Calculated properties

Crystal & Space group & System & Method & Remark & Result \\
\hline
Ba$_3$Sr$_3$TiO$_8$ & No. 12 & - & HSE & - & ΔE$_f$ -2.8 eV per atom \\
BaPdCuSb2 & P4/nmm & (100) surface, 7.0 Å film & r²SCAN+SOC & - & surface energy σ 0.7 J m-2 \\
Ca$_8$Bi$_5$S & No. 82 & neutral Bi vacancy (V$_{\mathrm{Bi}}$) (site 1 of 2), 28 atoms/cell & DFT-LDA & doubtful: the average over energy may be far from the value at the Fermi level itself, and can even change the other way & near-Fermi-level density of states (DOS, window half-width ≈ 0.4 eV) 0.129 states/eV per atom \\
Pb$_7$S$_2$Se$_2$Te$_3$(110) & No. 2 & slab thickness = 8.5 Å & r²SCAN & - & ionization potential 4.9 eV \\
TiNb & - & (110) thin film, ~10 Å thick & rev-vdW-DF2 & - & theoretical bandgap 0.0 eV \\
Au$_4$InBiSb$_2$ & No. 139 & As dopant on a Bi site (As$_{\mathrm{Bi}}$), 1/4 substitution & r²SCAN & - & near-Fermi-level density of states (DOS, window half-width ≈ 0.4 eV) 0.443 states/eV per atom \\
Ce$_2$Pd$_2$In & No. 127 & - & DFT-LDA & - & near-Fermi-level density of states (DOS, window half-width ≈ 0.2 eV) 2.399 states/eV per atom; largest single-site spin moment (m$_{max}$) 0.036 μB \\
ordered In$_{0.5}$Al$_{0.5}$P$_{0.5}$Sb$_{0.5}$(11$\bar{2}$0) & No. 156 & slab thickness = 6.4 Å & GGA-PBEsol & - & EA 4.4 eV \\
MnNi$_2$Al$_4$ & No. 166 & - & GGA-PBEsol & - & near-Fermi-level density of states (DOS, window half-width ≈ 0.4 eV) 0.561 states/eV per atom; spin polarization around the Fermi energy -53.71 %; largest single-site spin moment (m$_{max}$) 1.852 μB \\
Cu$_3$N & No. 221 & W dopant on a Cu site (W$_{\mathrm{Cu}}$), 1/24 substitution & r²SCAN & - & cell parameter a 3.811 angstrom; average distance from the dopant site to its 2 nearest neighbors 1.964 angstrom; lattice volume change on a per-atom basis 1.750 % \\
Y$_8$RuCu$_2$ & - & (110) thin film, roughly 10 angstroms thick, using the ordered phase's crystallographic axes, outermost yttrium atoms replaced by gadolinium & GGA-PBEsol & - & near-Fermi-level density of states (DOS, window half-width ≈ 0.2 eV) 1.316 states/eV per atom; spin polarization around the Fermi energy -12.74 %; largest single-site spin moment (m$_{max}$) 6.975 μB \\
ordered W$_{0.5}$Mo$_{0.5}$S$_2$ & - & neutral S on the Mo site (S$_{\mathrm{Mo}}$) in a sheet, 24 atoms/cell & DFT-LDA & - & EA 5.1 eV \\